Simulation summary

cubic perovskite lanthanum gallate by SCAN => theoretical band gap 3.9 eV; vs experiment: LaGaO3 (orthorhombic perovskite, Pnma): band gap 4.4 eV